Computed values

r²SCAN predicts that NaErWMoO$_8$ (I-4, no. 82) has an E$_{form}$ of -2.7 eV per atom.
r²SCAN predicts that Mg8Ni2Pd (C2/m) has an E$_{form}$ of -0.2 eV per atom.
r²SCAN gives Ba$_{28}$In$_{11}$ (Imm2, no. 44) an E$_{form}$ of -0.4 eV per atom.
r2SCAN+U predicts that Mn2GaCrO6 (P1) has an E$_{form}$ of -2.1 eV per atom.
r2SCAN+rVV10 predicts that TiW$_2$Se$_2$S$_4$ (P3m1, no. 156) has an E$_{form}$ of -0.9 eV per atom.
r²SCAN predicts that NaBaCuO$_2$ (P2/c, no. 13) has an E$_{form}$ of -1.7 eV per atom.
r2SCAN+rVV10 gives TlAgLaCl5 (C2/c) an E$_{form}$ of -1.8 eV per atom.
r2SCAN+rVV10 predicts that Sc4ZrSb5 (Immm) has an E$_{form}$ of -1.1 eV per atom.
r²SCAN predicts that Pd2Cu7 (P-31m) has an E$_{form}$ of 0.0 eV per atom.
r2SCAN+rVV10 gives Ho5Bi3 (Pnma) an E$_{form}$ of -0.9 eV per atom.
r²SCAN gives Cu$_2$Al (Cmcm, no. 63) an E$_{form}$ of -0.2 eV per atom. Measurements on Cu2Al (phase not stated) find a formation enthalpy of -16.5 kcal/mol, or -0.239 eV/atom (298 K).
r²SCAN gives La$_2$Ir$_3$Ge$_5$ (Ibam, no. 72) an E$_{form}$ of -0.8 eV per atom.
r2SCAN+rVV10 predicts that C10H22O4 (P21/c) has an E$_{form}$ of -0.4 eV per atom.
r²SCAN gives LuNi$_5$ (P6/mmm, no. 191) an E$_{form}$ of -0.3 eV per atom.
r2SCAN+rVV10 gives AgScI4 (P2/m) an E$_{form}$ of -1.0 eV per atom.
r²SCAN predicts that Sr4RhGa (C2/c) has an E$_{form}$ of -0.3 eV per atom.
r2SCAN+rVV10 gives Ba$_2$CaPd$_3$Bi$_4$ (P-4m2, no. 115) an E$_{form}$ of -0.8 eV per atom.
r2SCAN+U gives InV(PO$_4$)$_2$ (C2/m, no. 12) an E$_{form}$ of -2.5 eV per atom.
r²SCAN predicts that MnTi$_3$Te$_6$ (R-3, no. 148) has an E$_{form}$ of -0.8 eV per atom.
r²SCAN predicts that ScRh$_7$ (Fm-3m, no. 225) has an E$_{form}$ of -0.4 eV per atom.
r²SCAN predicts that Sc6C3S2 (C2/m) has an E$_{form}$ of -1.3 eV per atom.
r²SCAN gives ScTaP (Pnma, no. 62) an E$_{form}$ of -1.1 eV per atom.
r²SCAN gives Mg$_3$RhGa$_2$ (Immm, no. 71) an E$_{form}$ of -0.4 eV per atom.
r²SCAN gives Y$_2$Ir$_4$AlSi$_3$ (P-4m2, no. 115) an E$_{form}$ of -1.1 eV per atom.